Computed values

AlCl3* + CuI* → AlCl3I* + Cu* step on the (001) surface of θ-CuAl2 with Al termination
functional: r2SCAN+rVV10//rev-vdW-DF2
remark: this method puts whole depositions too far uphill; the surface itself rearranges
ΔE_rxn (species adsorbed separately): 0.24 eV

2H-MoS2 (space group P63/mmc), O on S's site next to a vacancy of Mo, 2H polytype, at the measured lattice, charge -2
functional: r2SCAN
remark: such values missed their lab check, which had only other elements
sulfur 2p initial-state core-level shift (CLS) in binding energy with respect to the pristine crystal, for the one atom with the lower value among 2 inequivalent types 3.3 Å from the center of the defect: -0.92 eV
initial-state S 2p core-level binding energy shift relative to the pristine crystal for an atom 3.3 Å from the defect center (higher value of 2 inequivalent site types at that distance): -0.84 eV
ΔEB(S 2p) w.r.t. perfect bulk (initial-state approx., 1 atom, 3.4 Å from defect center): -1.62 eV
molybdenum 3d initial-state core-level shift (CLS) in binding energy with respect to the pristine crystal, for the one atom with the lower value among 2 inequivalent types 3.4 Å from the center of the defect: -1.19 eV
initial-state Mo 3d core-level binding energy shift relative to the pristine crystal for an atom 3.4 Å from the defect center (higher value of 2 inequivalent site types at that distance): -0.73 eV
initial-state S 2p core-level binding-energy shift relative to the perfect crystal, averaged over 2 atoms 4.0 Å from the defect center: -0.79 eV

substitutional Ti on the W site with an adjacent H adatom in freestanding single-layer 2H-WS2
functional: rev-vdW-DF2
remark: the same atoms are lower as another defect; not checked against measurements
formation energy when neutral (from hcp Ti, H2 gas and bcc W): 0.03 eV

loss of H⁺ and H2O from [Sn(H2PO4)(H2O)4]⁺ to give [Sn(HPO4)(H2O)3] in water, ligand, in any protonation state: phosphate
functional: LC-ωPBE-D3(BJ)/SMD//B3LYP-D4 with no outer waters and a literature proton hydration energy
remark: the same calculation in ωB97M-V/SMD missed its lab check; the method's mean absolute error on like measurements is 4.1 log units
−log Ka at 25 °C: -0.1